{"formula": "strontium gallium oxide (Sr2Ga2O5)", "sg": "Ima2", "xc": "G0W0 from r2SCAN", "calculated QP gap at the G0W0 level [eV]": 4.16}
{"formula": "NaTl(SO4)2", "sg": "C2/m", "xc": "G0W0 from r2SCAN", "calculated QP gap at the G0W0 level [eV]": 4.91}
{"formula": "sodium bismuth tantalum oxide (NaBi5Ta4O18)", "sg": "Cm", "xc": "G0W0 from r2SCAN", "calculated QP gap at the G0W0 level [eV]": 4.56}
{"formula": "tin sulfide (SnS3)", "sg": "P21/m", "xc": "G0W0 from r2SCAN", "calculated QP gap at the G0W0 level [eV]": 1.07}
{"formula": "lanthanum zinc oxide (La2ZnO4)", "sg": "Pnma", "xc": "G0W0 from r2SCAN", "calculated QP gap at the G0W0 level [eV]": 4.79}
{"formula": "tin tantalum oxide (Sn2Ta2O7)", "sg": "Cmc21", "xc": "G0W0 from r2SCAN", "calculated QP gap at the G0W0 level [eV]": 3.34}
{"formula": "bismuth magnesium telluride (Bi2Mg2Te5)", "sg": "P-3m1", "case": "against: Si", "xc": "G0W0 from r2SCAN", "calculated QP gap at the G0W0 level [eV]": 1.05}
{"formula": "magnesium mercury sulfide (Mg2HgS3)", "sg": "Fdd2", "xc": "G0W0 from r2SCAN", "calculated QP gap at the G0W0 level [eV]": 3.30}